We ran PBEsol on HSE06 geometries on Mn in an interstitial position (Mn_i) in diamond-cubic Ge (at the measured lattice, charge +2, spin 5/2, about Td symmetry, nucleus: Ge with 4 Ge at 2.45 to 2.53 Å and 1 Mn at 2.88 Å, 2.88 Å from the atom with the most spin, mean of 6 alike) (remark: the isotropic part lacks core polarization) and found that its isotropic ⁷³Ge hyperfine constant is -2.39 MHz and its anisotropic ⁷³Ge hyperfine coupling constant b (A∥ = a + 2b) is -0.52 MHz.